Pt(CH₃)₂(CO)₂ adsorbed on Si-terminated PtSi(011) (axes b < a < c) precovered with 15.8 Si per nm², slab area 1.58 × 10⁻¹⁴ cm² per cell by RPBE//rev-vdW-DF2 (remark: the same calculation in rev-vdW-DF2 missed its lab check on clean surfaces; the surface itself rearranges; it may split as it lands; the search may have missed a lower arrangement of the layer) → change in adsorption energy relative to the clean surface (positive = weaker binding) 0.22 eV